Cd2AsCl [I-42d] by rev-vdW-DF2 (remark: doubtful: it includes the strain energy of another functional's geometry) → ΔEf -0.44 eV atom⁻¹